DFT results

[r2SCAN+rVV10] indium bismuthide (space group P4₂/mnm, no. 136): ΔHf = 0.04 eV atom⁻¹